Simulation summary

Crystal  Symmetry  System  Functional  Remark  Result
Ga₄NP₃  P4̄m2  +2.25% [100]/[001] shear strain  DFT-r2SCAN  without LO-TO splitting  highest zone-center phonon 483 cm-1
GeBiSb₃Te₇  P3m1  -  rVV10  doubtful: the gap is so narrow that the bands may be inverted  electron effective mass 0.10 m_e
K3TeF  Pm-3m  +1.2% biaxial strain in the (001) plane  PBE+D3(BJ)  -  volume 29 Å³/atom
Co₆WTa  P4/mmm  uniaxially strained by -3.6% along [110]  DFT-PBE  -  mean transverse strain 0.940 %
Ru₉WTa₂  P4/mmm  (001)-plane biaxial strain: +0.5%  SevenNet-0 (machine-learned potential)  -  volume 15 Å³/atom
WSc₂N₂O₂  P6̄m2  -  LAK  -  density of states within about 0.2 eV of the Fermi level 0.327 states/eV per atom
AlGa₂InO₆  Cm  -  mBJ  -  hole mass (harmonic mean over directions) 3.617 m_e
TiSTe  P3̄m1  using the MoSTe cell parameters  PBE+D3(BJ)  -  mean distance to the nearest neighbour 2.506 Å; mean distance from the Ti site to its 6 nearest neighbours 2.580 Å